Calculated properties

1. Cl11Hg5Tl (C2/m): r2SCAN+rVV10 formation enthalpy -0.9 eV/atom
2. GeLi2S3 (Cmc21), temperature: 300: r2SCAN meta-GGA max. principal κL (300 K, BTE, r2SCAN) 15.16 W/m-K, r2SCAN phonon thermal conductivity κph in the direction of poorest heat conduction at 300 K 4.07 W/m-K, r2SCAN anisotropy ratio (max/min) of the lattice thermal conductivity κL at 300 K 3.7, lattice contribution to the thermal conductivity at 300 K (directional average, single isotope per element, r2SCAN + BTE) 8.74 W/m-K, mean fractional phonon linewidth ⟨Γ/ω⟩ at T = 300 K from r²SCAN 1.5 %, r2SCAN BTE coherent share of κ_lat at 300 K 2 %
3. Hg2TeO3 (Pma2): r2SCAN+rVV10, averaged at 300 K average effective mass of holes 0.86 m0
4. Na2PPt (R3m): r2SCAN meta-GGA crystal density 5.93 g/cm^3, energy relative to competing phases 86 meV/atom, total density of states (TDOS) at EF 0.32 per eV per atom
5. O2Te (Pnma): r2SCAN+rVV10 net magnetic moment μ 0.0 Bohr magnetons per atom
6. NaLiBeI4 (I-4): r2SCAN+rVV10 bulk modulus 11 GPa
7. MoSTe (P63mc): derived from a calculation of effective masses (r2SCAN on HSE06+D3's structure, without spin-orbit coupling) r²SCAN mean in-plane hole mass 0.65 m0
8. Al3CaZn2 (P6/mmm): r2SCAN, from the optical spectrum plasma frequency ωp of the free electrons 6.56 eV